| Compound | Case | Method | Remark | Result |
|---|---|---|---|---|
| vacuum-separated Hf₀.₅Zr₀.₅O₂ (001) slab containing 3 cation planes and constructed from the non-centrosymmetric orthorhombic structure (space group Pca2_1) | polar axis c, Hf and Zr in alternate planes, 1×2 cell, with 1 × (O²⁻ added on the positive face and O²⁻ taken off on the negative face) per 53 Å² cell, faces named by its polarization as cut | r2SCAN+rVV10 | not checked against measurements; the film left that phase as it relaxed, and what it became depends on the search | ⟨M–O⟩ bond length of 2-coordinated O at the negative polar (P⁻) termination 2.03 Å; avg. O Bader charge (bound to 2 cations, negative polar face) -1.28 e; ⟨M–O⟩ bond length of 3-coordinated O at the negative polar (P⁻) termination 2.09 Å; avg. O Bader charge (bound to 3 cations, negative polar face) -1.31 e; ⟨M–O⟩ bond length of 4-coordinated O at the negative polar (P⁻) termination 2.22 Å; avg. O Bader charge (bound to 4 cations, negative polar face) -1.36 e |
| Pmn21-HfO₂ (polar orthorhombic) as a freestanding (011) slab 2 cation layers thick | bare slab, face polarity assigned from the unrelaxed cut, indices in the 3.4 × 5.1 × 3.8 Å basis | r2SCAN+rVV10 | not checked against measurements; the film left that phase as it relaxed, and what it became depends on the search | mean M–(μ_2-O) bond distance on the face with positive bound charge 1.97 Å; average Bader charge on O atoms bonded to 2 cations at the positively polarized surface -1.22 e; mean M–(μ_3-O) bond distance on the face with positive bound charge 2.14 Å; average Bader charge on O atoms bonded to 3 cations at the positively polarized surface -1.34 e; mean M–(μ_4-O) bond distance on the face with positive bound charge 2.19 Å; average Bader charge on O atoms bonded to 4 cations at the positively polarized surface -1.35 e |